trigonal tellurium, N interstitial (N_i) by DD-RSH-CAM => nearest-neighbour N–Te distance, charge state 0 2.00 Å, nearest-neighbour N–Te distance, charge state -1 1.95 Å